First-principles data

a-InGaO (In:Ga = 1:2), In atom (with a share of the trapped electrons; neighbours O at 2.13 and 2.17 Å; nearest metal Ga at 2.98 Å; 1.79 Å from the defect) at an O vacancy (charge 0; the missing O was bonded to 2 In and 2 Ga; nearest metals In at 1.8 Å, Ga at 2.1 Å, Ga at 2.1 Å, In at 2.6 Å and Ga at 3.3 Å) by DFT (r2SCAN) (remark: a learned potential made the glass) => gain of s electrons in the atom's sphere (relative to the same atom without the defect) 0.36